First-principles data

Formula	Space group	Case	Functional	Result	measured
La2ScVS6	P21/c	at 600 K	r2SCAN	wavenumber below which vibrational modes carry 50% of the heat current 49 1/cm; wavenumber below which vibrational modes carry 90% of the heat current 196 1/cm	-
alpha-zinc diphosphide	-	-	r2SCAN	maximum phonon frequency 481 1/cm; mean phonon frequency 265 1/cm; equivalent Debye temperature for the first phonon frequency moment 509 K; largest frequency gap in the phonon band structure 55 1/cm; ZPE 49.3 meV/atom; c_V(298 K) 0.502 kJ/(kg K)	Debye temperature 465 K (α)